DFT results

Compound; Space group; Case; Method; Remark; Result
(101)-oriented Cu2ZnBr4 surface; I-42m; film 10.0 angstroms in thickness; HSEsol; -; calculated minimum direct energy gap 3.184 eV
(001)-oriented wolframite-type nickel molybdate surface; -; film 4.9 angstroms in thickness; PBEsol; not the ground state; E_vac − E_VBM 6.5 eV
La2PbI2; P-3m1; sheet, layer count 2; HISS+SOC; doubtful: the gap is so narrow that the bands may be inverted; hole effective mass (harmonic mean over directions) 0.333 m₀
Co2Ag3Cu2; Cm; neutral Co vacancy defect (Vac_{Co}) (next to 5 Ag, 2 Co and 5 Cu), 35-atom cell, chemical potentials of the pure elements; PBEsol; -; defect formation energy 0.1 eV
InHf2Zr3N4; C2/m; -; BEEF-vdW; -; formation enthalpy -0.8 eV per atom
NbSiC2; Pmn21; -; r2SCAN+D3(BJ)-ATM; -; calculated energy gap 0.0 eV
Fe3Pt4Ni2; C2/m; -; EAM (force field); -; incompressibility 182 GPa
(100)-oriented TaCoNi2 surface; I-4m2; film 7.2 angstroms in thickness; HSE06; -; D(E) averaged from about 0.2 eV below to about 0.2 eV above EF 0.555 states/eV per atom
Ca3As2P; P-62m; -; MACE-MPA-0 (machine-learned potential); -; "C44 28.67 GPa; polycrystalline Poisson's ratio ν (Hill average) 0.244; polycrystalline longitudinal sound velocity 5.281 km s⁻¹; transverse elastic wave velocity in the polycrystal 3.073 km s⁻¹; elastic Debye temperature θD 344.1 K"
(100)-oriented CaPtSiGe2 surface; I4mm; film 8.7 angstroms in thickness; HSE06; doubtful: it includes the strain energy of another functional's geometry; surface energy γ 0.8 J/m^2
(110)-oriented Ru4Pt3 surface; I4/mmm; film 3.8 angstroms in thickness; PET-MAD-S 1.6 (machine-learned potential); -; surface energy γ 2.6 J/m^2
(110)-oriented ordered Ag2Te0.5Se2.5 surface; I4/m; film 18.5 angstroms in thickness; LDA; -; WF 5.2 eV
Rh3Sn; P63/mmc; -; OFR2; -; D(E) averaged from about 0.2 eV below to about 0.2 eV above EF 0.827 states/eV per atom
CuGa2AsTe2; -; (100) film, approximately 10 Å thick, indexed in the ordered unit cell, with P on the outermost As sites; HSE06; -; E_vac − E_VBM 4.4 eV
(0001)-oriented Pd2CuSn4 surface; R-3m; film 9.0 angstroms in thickness; PBEsol; -; D(E) averaged from about 0.2 eV below to about 0.2 eV above EF 0.625 states/eV per atom
Pd2AuSe3; P-3m1; Bi replacing Au (Bi_{Au}), 1/6 substitution; LDA; -; D(E) averaged from about 0.4 eV below to about 0.4 eV above EF 0.292 states/eV per atom
Ga4NP2Sb; Fmm2; -; HSE06; -; calculated energy gap 1.7 eV
(110)-oriented Ba2CdTeO6 surface; Fm-3m; film 5.9 angstroms in thickness; HISS+SOC; doubtful: it includes the strain energy of another functional's geometry; surface energy γ 1.1 J/m^2
Zr2PdGe2; C2/m; Si replacing Ge (Si_{Ge}) (next to 1 Ge, 3 Pd and 5 Zr), 1/12 substitution; SevenNet-l3i5 (machine-learned potential); -; substitutional energy -0.4 eV
ordered Cs0.5Rb0.5ZnP; P-3m1; -; LDA; -; calculated minimum direct energy gap 0.512 eV
ditantalum silicide; I4/mcm; Ir replacing Si (Ir_{Si}), 1/8 substitution; r2SCAN+SOC; -; D(E) averaged from about 0.4 eV below to about 0.4 eV above EF 0.511 states/eV per atom
(100)-oriented ScAlGe surface; P4/nmm; film 15.4 angstroms in thickness; r2SCAN; -; "average nearest-neighbor distance 2.684 Å; film thickness t from the outermost nuclear positions 13.95 Å; separation of the closest pair of atoms 2.563 Å"
Hf2TiS2Se4; P-3m1; neutral Ti vacancy defect (Vac_{Ti}), 36-atom simulation cell; rVV10; -; D(E) averaged from about 0.4 eV below to about 0.4 eV above EF 0.320 states/eV per atom
(010)-oriented Sr5Si4 surface; C2/m; film 4.8 angstroms in thickness; HSE06; -; calculated energy gap 0.0 eV
NdNi2P2; I4/mmm; -; HSEsol; -; calculated energy gap 0.0 eV
Ge3C5; Cm; -; PBEsol; -; hole effective mass (harmonic mean over directions) 0.461 m₀
IrNiO4; -; (010) film, film thickness ca. 12 Å, Miller indices {110} in the underlying tetragonal lattice, C substitution at the outermost O positions; PBEsol; -; calculated energy gap 0.0 eV
YGaI4; C2/m; sheet, layer count 2; HISS; doubtful: the result may have an error that comes from the set-up or the analysis; electron band mass 0.62 m₀
MgMn2Cl6; C2/m; neutral Cl vacancy (next to 3 Mn), 36-atom cell; BEEF-vdW; not the ground state; "total spin magnetic moment of the cell 39 μB; largest single-site spin moment (m_max) 4.488 μB"
ε-InSe; P-6m2; Pb substituting for Se (site 1 of 2), 6.25% Pb; rVV10; -; calculated highest occupied to lowest unoccupied eigenvalue gap 0.000 eV
Hf4Sb2AsP; P-3m1; (11-20) surface, 3.8 Å film; HISS; doubtful: it includes the strain energy of another functional's geometry; surface energy γ 1.1 J/m^2
Y2CoAg; P4/mmm; (110) surface, 4.7 Å film; MACE-MPA-0 (machine-learned potential); -; surface energy γ 0.8 J/m^2